Calculated properties

## tetragonal SrAg2Si2 [No. 139], neutral Ag antisite on the Si site, 25 atoms per supercell, pure elements as reference
DFT (r2SCAN) results
formation energy: 0.7 eV

## orthorhombic ordered Si0.5Ge0.5 [No. 59], neutral Li at an interstitial site, Ge-rich environment, 32 atoms per supercell
PET-MAD-S 1.6 (machine-learned potential) results
formation energy: -0.3 eV

## InGa3Se3S, neutral Se vacancy (next to 3 Ga) in a sheet, 48 atoms per supercell, pure elements as reference
DFT (r2SCAN) results
formation energy: 3.2 eV

## Nb5Cr4Al [P4/mmm], neutral Al-on-Nb antisite (8-fold site), 40-atom cell, from the pure elements
MACE-MPA-0 (machine-learned potential) results
formation energy: -0.4 eV

## triclinic Fe4Rh4Ni5 [No. 2], neutral Rh vacancy, 26 atoms per supercell, pure elements as reference
BLYP results
remark: doubtful: it includes the strain energy of another functional's geometry
formation energy: 0.5 eV

## orthorhombic Ta2NbWRu2 [No. 65], neutral Nb antisite on the Ru site, 24 atoms per supercell, pure elements as reference
DFT (r2SCAN) results
formation energy: 0.1 eV

## tetragonal HfFe4Ge2 [No. 136], neutral Ge vacancy, 28 atoms per supercell, pure elements as reference
DFT (r2SCAN) results
formation energy: 2.1 eV

## tetragonal Hf3Au5 [No. 123], neutral Au antisite on the Hf site (10-fold site), Au-rich environment, 32 atoms per supercell
r²SCAN+SOC results
remark: doubtful: it includes the strain energy of another functional's geometry
formation energy: 0.0 eV

## BeO [P63/m], neutral Be interstitial, 36-atom cell, Be-rich
hybrid DFT (HSE06) results
formation energy: 2.8 eV

## triclinic ordered Sn0.1Ge0.1Si0.8 [No. 1], neutral Ge antisite on the Si site (site 6 of 8), 30 atoms per supercell, pure elements as reference
vdW-DF-cx results
remark: doubtful: it includes the strain energy of another functional's geometry
formation energy: 0.1 eV

## trigonal HfPdNiAl [No. 164], neutral Pd antisite on the Hf site, 32 atoms per supercell, pure elements as reference
DFT (r2SCAN) results
formation energy: 2.0 eV

## tetragonal FePtNi2 [No. 123], neutral Pt vacancy, 32 atoms per supercell, pure elements as reference
BEEF-vdW results
remark: doubtful: it includes the strain energy of another functional's geometry
formation energy: 1.9 eV

## Co3Ni4Al7 [Pm], neutral Al vacancy (site 1 of 7), 28-atom cell, from the pure elements
DFT (r2SCAN) results
formation energy: 3.0 eV

## trigonal In3N2P [No. 156], neutral In vacancy (site 6 of 6), 36 atoms per supercell, pure elements as reference
DFT (r2SCAN) results
formation energy: 5.0 eV

## trigonal CaPb2Te3 [No. 164], neutral He at an interstitial site, 24 atoms per supercell, pure elements as reference
DFT (PBEsol) results
formation energy: 0.8 eV

## Mg3Cd3Zn2O8 [Amm2], neutral O vacancy (next to 2 Mg and 4 Zn), 32-atom cell, from the pure elements
PBEsol+D3(BJ) results
remark: doubtful: it includes the strain energy of another functional's geometry
formation energy: 5.4 eV